{"formula": "clean Cu(111)", "case": "reaction benzotriazole → C6H4N3* + H* (by N-H scission), supercell area of 0.88 nm²", "xc": "r2SCAN+rVV10", "remark": "not checked against measurements", "reaction energy (from the separated reactants to the adsorbed products) [eV]": -1.35}
{"formula": "acac ligand loss from Al(acac)Cl* to form AlCl* + acac* on the Al/Rh-terminated (110) surface of RhAl", "case": "acac: acetylacetonate", "xc": "r2SCAN+rVV10//rev-vdW-DF2", "remark": "this method puts whole depositions too far uphill", "reaction energy (each species adsorbed separately) [eV]": 0.96}